[r2SCAN+rVV10] single Co adatom on clean MgO(100): adatom–O bond length (shortest) at the lowest-barrier diffusion transition state = 2.33 angstrom, adatom z coordinate at the saddle point of the easiest hop, with the clean surface's topmost atom at z = 0 = 1.90 angstrom, Bader charge at the transition state of the lowest-barrier hop = -0.09 e, magnitude of the adatom's Hirshfeld magnetic moment (spin only) at the easiest hop's transition state = 2.79 μ_B
[r2SCAN+rVV10] isolated Zn adatom on clean m-ZrO2(-111): adatom–O bond length (shortest) at the lowest-barrier diffusion transition state = 3.03 angstrom, adatom z coordinate at the saddle point of the easiest hop, with the clean surface's topmost atom at z = 0 = 2.02 angstrom, Bader charge at the transition state of the lowest-barrier hop = 0.04 e, magnitude of the adatom's Hirshfeld magnetic moment (spin only) at the easiest hop's transition state = 0.00 μ_B
[r2SCAN+rVV10] a single Pt adatom on Pt(111) with a quarter monolayer of O (remark: the program warned about an electronic state; the added element's arrangement is assumed): adatom–O bond length (shortest) at the lowest-barrier diffusion transition state = 2.16 angstrom, adatom z coordinate at the saddle point of the easiest hop, with the clean surface's topmost atom at z = 0 = 0.75 angstrom, Bader charge at the transition state of the lowest-barrier hop = 0.21 e, magnitude of the adatom's Hirshfeld magnetic moment (spin only) at the easiest hop's transition state = 0.00 μ_B